Computed values

Formula; Space group; Case; Method; Remark; Electron affinity [eV]
Ga2PSb; P3m1; (11-20) facet, t_film = 8.1 Å; r2SCAN+rVV10; -; 3.9
Mg3S2Se; Immm; (010) facet, t_film = 5.3 Å; PBEsol; -; 2.8
magnesium cadmium mercury selenide Mg2CdHgSe4; P3m1; (11-20) facet, t_film = 10.7 Å; r2SCAN; -; 4.1
HgGeSe; P21/m; (100) facet, t_film = 3.9 Å; HSE06; -; 3.6
potassium manganese fluoride KMnF3; P21/m; (100) facet, t_film = 8.8 Å; HSE06; not the ground state; 1.8
ZrGe2O6; P-31m; (10-11) facet, t_film = 12.4 Å; HSE06; -; 3.2
TlK2PO4; Imm2; (100) facet, t_film = 5.7 Å; r2SCAN; -; 0.3
potassium rhodium selenide KRhSe2; R3m; (11-20) facet, t_film = 5.7 Å; HSE06; -; 3.5